DFT results

DFT (LDA) gives Mg10GeBi (C2) (+2.4% biaxial strain in the (001) plane) a mean atomic volume of 22.1 A^3/atom.